A Si vacancy (charge +2; 5.3 Å into the 4H-SiC from the interface; nearest its centre are C at 0.5 Å, C at 1.6 Å and C at 1.6 Å) in a stack of SiO2 on 4H-SiC(11-20) was studied in PBEsol on HSE06 geometries (remark: atoms' shifts narrowly missed their lab check; one small model of the interface; atoms move off their sites), where its defect-induced Si 2p XPS binding energy shift in the initial-state approximation, averaged over the 2 atoms forming the lower-valued of 2 sets located 3.1 Å from the center of the defect equals 0.75 eV, its initial-state contribution to the defect-induced Si 2p binding-energy shift ΔEB, averaged over 2 atoms 3.1 Å from the defect center (algebraically higher of 2 distinct shifts at that distance) equals 0.88 eV, its average initial-state Si 2p BE shift due to the defect for 3 atoms 3.2 Å from its center equals 1.26 eV and its initial-state contribution to the defect-induced C 1s binding-energy shift of an atom 3.5 Å from the defect's center equals 1.09 eV.